Simulation summary

* Y2Ru2O7 in Fd-3m, bands: r2scan: constrained RPA (on r²SCAN's bands without spin) cRPA Hubbard U for the frontier d bands 2.7 eV, Hund's exchange J_H of the frontier d bands from constrained RPA 0.30 eV, U/W (cRPA, frontier d bands) 1.33, ion-to-ion electron-transfer cost over the orbitals' spread due to hopping 1.51